Calculated properties

[TASK] Ta₃MnRu₂, (110) thin film, roughly 9 Å in thickness, outermost Mn sites occupied by Fe (remark: doubtful): density of states N(E) averaged over approximately EF ± 0.2 eV = 0.623 states/eV per atom
[r²SCAN+D3(BJ)-ATM] In₂B₂PAs₃ (Cm), (010) slab, 3.7 Å thick film: EA = 4.00 eV
[DFT (r2SCAN)] V₃Ir (Fm3̄m): density of states N(E) averaged over approximately EF ± 0.2 eV = 0.631 states/eV per atom, mean magnitude of the group velocity on the Fermi surface = 2.717 10⁵ m/s
[EAM (force field)] W₃CoNiAl₃ (P6̄2c): atomic volume = 15.9 A^3/atom
[DFT (PBEsol)] YScB₄ (P6/mmm), neutral C in an interstitial position (Cᵢ), 24-site supercell, all Δμ = 0 relative to the elemental phases: formation enthalpy = 2.37 eV
[DFT (r2SCAN)] Hf₂ZrTaS₈ (P2/m), neutral Zr-on-Hf antisite defect (ZrHf) (site 1 of 2), calculated in a cell of 24 atoms: density of states N(E) averaged over approximately EF ± 0.4 eV = 0.279 states/eV per atom
[PET-OMat-S (machine-learned potential)] CoPTe (Pmn2₁), (100) slab, 7.2 Å thick film: specific surface energy = 0.90 J m-2
[HISS] In₃Te₂ (R3̄m), (112̄0) slab, 4.3 Å thick film (remark: doubtful: it includes the strain energy of another functional's geometry): specific surface energy = 0.24 J m-2
[r²SCAN+SOC] NaCl-type ScSe: density of states N(E) averaged over approximately EF ± 0.4 eV = 0.633 states/eV per atom
[hybrid DFT (HSE06)] Ag4TeO5 (I4/m), (001) surface, 5.9 Å film (remark: doubtful: this k-mesh is coarse for a metal): IP = 5.72 eV
[DFT (r2SCAN)] BaMnRhP2 (I-4m2), neutral P-on-Mn antisite, 25-atom cell: density of states N(E) averaged over approximately EF ± 0.4 eV = 0.523 states/eV per atom
[TASK] Zr₃IrRh₂Zn₃ (P31m): density of states N(E) averaged over approximately EF ± 0.4 eV = 0.653 states/eV per atom
[DFT (PBEsol)] alpha-quartz SiO₂, (0001) slab, 7.3 Å thick film: specific surface energy = 2.39 J m-2; vs lab value: SiO2 (quartz, P3121): mean surface energy = 0.78 J/m² (powder)
[hybrid DFT (HSE06)] CdSn2O2Br2 (C2/m), sheet, 3 layers: calculated lowest direct bandgap = 2.913 eV
[HSE12s] MgSc2Ni (P4/mmm), (110) surface, 6.8 Å film: WF = 3.38 eV
[SevenNet-l3i5 (machine-learned potential)] Sr₂Pt₅Ag₅ (Pmmm), Au replacing Pt (AuPt) (next to 5 Ag and 3 Pt), substitution level 1/10: energy of substitution = 0.12 eV
[DFT (LDA)] FeAl₅ (I4/mcm), In replacing Al (InAl) (2-fold site), substitution level 1/40 (remark: doubtful: it includes the strain energy of another functional's geometry): energy of substitution = 0.87 eV
[HSE06+D3] P4Se3S3 (P21): average distance between S and its 2 nearest neighbours = 2.120 Å, average distance between Se and its 2 nearest neighbours = 2.273 Å
[DFT (r2SCAN)] RhGeO₄ (Cmmm): heat of formation = -1.36 eV atom⁻¹
[hybrid DFT (HSE06)] CeTi2O6 (P-31m): lattice parameter a = 5.069 Å, c = 4.832 Å, mass per unit volume = 5.126 g/cm^3, average nearest-neighbor distance ⟨dNN⟩ = 1.982 Å, minimum distance between any two atoms = 1.946 Å
[DFT (r2SCAN)] TiTa₂C₂ (C2/c), B replacing C (BC), substitution level 1/12: energy of substitution = 0.84 eV
[DFT (PBEsol)] CaTiSb₂ (R3̄m): density of states N(E) averaged over approximately EF ± 0.4 eV = 0.474 states/eV per atom
[DFT (PBEsol)] LaTaGe (P4/nmm), (100) surface, 8.1 Å film: WF = 3.37 eV
[MVS] TaMoN (P4/nmm): density of states N(E) averaged over approximately EF ± 0.4 eV = 0.262 states/eV per atom
[DFT (r2SCAN)] BaLaSb (I4/mmm), neutral H in an interstitial position (Hᵢ), calculated in a cell of 30 atoms: greatest distance moved by any host atom = 0.059 Å
[hybrid DFT (HSE06)] MgAl₂O₄ (Cmcm), Bi replacing Mg (BiMg), substitution level 1/10 (remark: doubtful: it includes the strain energy of another functional's geometry): energy of substitution = 10.33 eV
[DFT (PBEsol)] Pd₂Au₂Cu (C2/m), (110) slab, 10.6 Å thick film: WF = 4.99 eV
[HISS] V₃Al (Cmmm), neutral Al-site vacancy (v_Al), calculated in a cell of 36 atoms: density of states N(E) averaged over approximately EF ± 0.4 eV = 0.718 states/eV per atom
[PBEsol+U] ZnTe (F-43m), Ti substituting for Zn, 1 in 16: cell spin magnetic moment = 1.999 μ_B, largest atomic spin magnetic moment = 1.455 μ_B
[r²SCAN+rVV10] VCo4Al5 (P4/mmm), (110) surface, 4.0 Å film: density of states N(E) averaged over approximately EF ± 0.2 eV = 0.828 states/eV per atom
[DFT (r2SCAN)] ZnZr (Pm3̄m): density of states N(E) averaged over approximately EF ± 0.4 eV = 0.434 states/eV per atom
[DFT (r2SCAN)] V₂MoMn (Fm3̄m), Ti replacing vanadium (Ti_V), 6.25% Ti-doped: density of states N(E) averaged over approximately EF ± 0.4 eV = 0.638 states/eV per atom